{"formula": "Ti3RuAl3Sn2", "sg": "P-62m, No. 189", "xc": "r²SCAN", "volume [Å³/atom]": 17.8}